| Crystal | System | Theory | Remark | W 4f7/2 binding energy (referenced to the Fermi level, calibrated to one measured line) [eV] | W 4f7/2 BE shift from the substrate signal [eV] | Initial-state component of the W 4f7/2 binding energy shift with respect to the substrate line [eV] | W 4f7/2 final-state shift vs. the substrate line [eV] |
|---|---|---|---|---|---|---|---|
| bare W(110) | surface W atom (bonded to H and 10 W; level with the adsorbate-free surface's top heavy atom; one of 2 alike) beside reacted BuSH (split into C4H9S (on W) and H (on W)), coverage 0.88 per nm² | r2SCAN ΔSCF on r2SCAN+rVV10 geometries | its lab check passed, but had no case like this; other products may be lower | 31.17 | -0.22 | -0.09 | -0.13 |